First-principles data

Task: estimate the DFT (PBEsol) result for NaCrSe2 (P-3m1, No. 164) (pressurized to 1.5 GPa).
Answer: maximum site-projected spin moment 2.939 μ_B, spin-orbit-induced magnetic anisotropy energy (positive for an easy axis) 0.006 meV atom⁻¹, magnetocrystalline anisotropy energy density (positive for an easy axis) 0.051 MJ/m³ and orbital moment m_orb of the most strongly magnetic element 0.005 μ_B
Measurements on NaCrSe2 (R-3m) at ambient pressure find an ordered moment of 2.36 μB (for Cr, powder neutron diffraction).

Task: estimate the MEAM (force field) result for FeCo7 (Pmmm, No. 47) (remark: without LO-TO splitting).
Answer: top zone-centre optical mode 298 1/cm

Q: What does HISS give for Cd3Sn2Se2Te3 (C2/m, No. 12)?
A: The calculated Eg is 0.00 eV.

Task: estimate the HSE12 result for MnNiSb2 (P-3m1, No. 164) (remark: not the ground state).
Answer: cell volume per atom 20.7 Å3/atom